formula  system  method  remark  result
TaF$_{5}$* dissociation into TaF$_{4}$* and F* on Si-terminated TaSi$_{2}$(10$\bar{1}$2) with 13.8 preadsorbed H atoms per nm²  1.53 nm² cell  rev-vdW-DF2  this method missed its lab check on clean surfaces' barriers; the layer rearranges into a higher form than its reference, and a lower one may exist  activation energy (E$_{a}$) relative to the adsorbed reactant state 0.87 eV; saddle-point energy with respect to the gaseous reactant 0.29 eV
SiCl$_{3}$CH$_{3}$* → CH$_{3}$* + SiCl$_{3}$* on the Mo/Si-terminated tetragonal MoSi$_{2}$(110) surface  -  rev-vdW-DF2  this method missed its lab check; DFT didn't follow the whole path  activation energy (E$_{a}$) relative to the adsorbed reactant state 1.59 eV; saddle-point energy with respect to the gaseous reactant -0.12 eV
the reaction SiClN(CH3)2* → SiN(CH3)2* + Cl* on Ni/Si-terminated NiSi(010) (axes b < a < c)  -  RPBE//rev-vdW-DF2  -  activation energy (E$_{a}$) relative to the adsorbed reactant state 0.79 eV
CH$_{3}$OH(ad) → CH$_{2}$OH(ad) + H(ad) on Cp/Ir(211) (Cp precoverage 1.6 × 10¹⁴ cm⁻²)  1.82 nm² cell  rev-vdW-DF2  this method missed its lab check on clean surfaces' barriers  activation energy (E$_{a}$) relative to the adsorbed reactant state 0.49 eV; transition-state energy relative to the separately adsorbed products 1.23 eV; saddle-point energy with respect to the gaseous reactant -0.30 eV
reaction CH3C(O)CHC(CH2)O* → CH3C(O)CHCCH2* + O* on Si-terminated IrSi(011) (axes b < a < c) precovered with 2.5 OH per nm²  1.57 nm² cell  optB88-vdW//rev-vdW-DF2  the same calculation in rev-vdW-DF2 missed its lab check on clean surfaces' barriers  activation energy (E$_{a}$) relative to the adsorbed reactant state 1.10 eV; transition-state energy relative to the separately adsorbed products 0.37 eV; difference in gas-referenced transition-state energy between the covered and clean surfaces (covered − clean) -0.16 eV
cleavage of Si$_{2}$Cl$_{6}$* into SiCl$_{2}$SiCl$_{3}$* + Cl* on a NbSi$_{2}$(10$\bar{1}$2) slab terminated by Si and pre-covered by 3.9 CH$_{3}$O per nm²  1.53 nm² cell  optB88-vdW//rev-vdW-DF2  the same calculation in rev-vdW-DF2 missed its lab check on clean surfaces' barriers; the surface itself rearranges; the layer rearranges into a higher form than its reference, and a lower one may exist; an adsorbed state may be short-lived  activation energy (E$_{a}$) relative to the adsorbed reactant state 0.63 eV
the reaction Hf(MeCp)(NH)* → Hf(MeCp)* + NH* on Hf/N-terminated HfN(100)  -  RPBE//rev-vdW-DF2  -  activation energy (E$_{a}$) relative to the adsorbed reactant state 2.13 eV
reaction CuI* → Cu* + I* on Al-terminated θ-CuAl$_{2}$(001) precovered with 6.2 C$_{2}$H$_{5}$ per nm²  1.46 nm² cell  optB88-vdW//rev-vdW-DF2  the same calculation in rev-vdW-DF2 missed its lab check on clean surfaces' barriers; the surface itself rearranges; the layer rearranges into a higher form than its reference, and a lower one may exist; the layer has a lower arrangement that the search missed; the barrier may be too high, as the path starts above the reactants' lowest state; the saddle has no imaginary mode on a rigid slab  activation energy (E$_{a}$) relative to the adsorbed reactant state 0.67 eV
reaction Co(iPr-amd)2* → Co(CH3CH(CH3)NC(CH3)NC(CH3)CH3)(iPr-amd)* + H* on Co/Si-terminated CoSi(100) precovered with 5.1 Cl per nm²  1.56 nm² cell, iPr-amd: N,N'-diisopropylacetamidinate  RPBE//rev-vdW-DF2  includes a transfer of charge that depends on the cell, and is probably overstated; may be bound too weakly, as this method favours another spin  activation energy (E$_{a}$) relative to the adsorbed reactant state 2.25 eV
surface dissociation step H$_{2}$(ad) → 2 H(ad) on ruthenium(10$\bar{1}$5) with a pre-existing hydrogen coverage of 14.8 atoms per nm²  1.35 nm² cell  rev-vdW-DF2  this method missed its lab check on clean surfaces' barriers; an adsorbed state may be short-lived; it may split as it lands; the layer has a lower arrangement that the search missed  activation energy (E$_{a}$) relative to the adsorbed reactant state 0.07 eV
dissociation of adsorbed RuH(PF$_{3}$)$_{4}$ into adsorbed Ru(PF$_{3}$)$_{4}$ and H on the Al/Ru-terminated RuAl(110) surface  -  RPBE//rev-vdW-DF2  the barrier may be too low, as DFT didn't follow the whole path  activation energy (E$_{a}$) relative to the adsorbed reactant state 0.23 eV
PH$_{3}$(a) → PH$_{2}$(a) + H(a) on the Rh(100) facet  -  optB88-vdW//rev-vdW-DF2  the same calculation in rev-vdW-DF2 missed its lab check; the saddle is mainly another motion than the bond's breaking  activation energy (E$_{a}$) relative to the adsorbed reactant state 0.04 eV; saddle-point energy with respect to the gaseous reactant -1.70 eV
the reaction Ni(CH2CHCH2)* → Ni* + CH2CHCH2* on Ni(111)  -  rev-vdW-DF2  this method missed its lab check  activation energy (E$_{a}$) relative to the adsorbed reactant state 0.42 eV
TaBr$_{5}$* dissociation into TaBr$_{4}$* and Br* on Al-terminated Al$_{3}$Ta(110) with 17.2 preadsorbed H atoms per nm²  1.4 nm² cell  RPBE//rev-vdW-DF2  the surface itself rearranges; the layer rearranges into a higher form than its reference, and a lower one may exist; it may split as it lands; the saddle has no imaginary mode on a rigid slab; the search may have missed a lower arrangement of the layer; may include a further rebuilding of the surface; the saddle is mainly another motion than the bond's breaking; the reactant is unbound in this method, so this means little  activation energy (E$_{a}$) relative to the adsorbed reactant state 0.05 eV
reaction SiH3CH3* → CH3* + SiH3* on Si-terminated MnP-type RhSi(011) (axes b < a < c) precovered with 10.1 F per nm²  1.58 nm² cell  optB88-vdW//rev-vdW-DF2  the same calculation in rev-vdW-DF2 missed its lab check on clean surfaces' barriers; the surface itself rearranges; the layer rearranges into a lower form than its reference; the layer has a lower arrangement that the search missed; the saddle has no imaginary mode on a rigid slab; counts from the reactant's rearranged layer; the top may be too high, as its layer is in a higher form than the reactant's; may include a further rebuilding of the surface  activation energy (E$_{a}$) relative to the adsorbed reactant state 1.79 eV
SiH$_{3}$Cl(ads) → SiH$_{2}$Cl(ads) + H(ads) on Si-terminated PtSi(011), axes b < a < c, at an Si precoverage of 15.8 nm⁻²  1.58 nm² cell  RPBE//rev-vdW-DF2  the search may have missed a lower arrangement of the layer; the reactant is unbound in this method, so this means little  activation energy (E$_{a}$) relative to the adsorbed reactant state 0.57 eV